We ran HISS on the Ag-Cu-Al compound Ag2CuAl2 (R3m) and found that its calculated electronic band gap is 0.0 eV.
When S_Se (site 1 of 3) in tantalum selenide Ta5Se8 (C2/m) (1 in every 16 substituted) is calculated with HSE06, the D(E) averaged from about 0.4 eV below to about 0.4 eV above E_F is 0.359 states/eV per atom.
When the ordered Mg0.4Cd0.6Te (100) surface (Imm2) (6.9 Å slab) is calculated with r²SCAN, the E_surf is 0.3 J/m2.
We ran LDA on Mn substituting for Ag in Ba2RhAgN (P4/mmm) (1 in 6) and found that its D(E) averaged from about 0.4 eV below to about 0.4 eV above E_F is 0.530 states/eV per atom, its spin polarisation near the Fermi level is -21.47 %, its net spin magnetic moment per cell is 4.227 μB and its largest atomic spin magnetic moment is 4.178 μB.
When the magnesium cadmium tin oxide MgCd3Sn2O6 (Pm) is calculated with HSE06+D3, the calculated largest energy gap near the Fermi level is 1.327 eV and the calculated E_LUMO − E_HOMO is 1.327 eV.
We ran GGA-PBEsol on Cs2CdGeSO3 (P1) (remark: doubtful) and found that its harmonic mean of the directional hole effective masses is 2.594 m0.
When Cs2CuBrCl6 (I4/mmm) is calculated with HSE06, the enthalpy of formation is -1.1 eV per atom.
When the Sr-Pd-Al compound SrPd2Al (Pmmn) is calculated with HSE06, the D(E) averaged from about 0.2 eV below to about 0.2 eV above E_F is 0.264 states/eV per atom.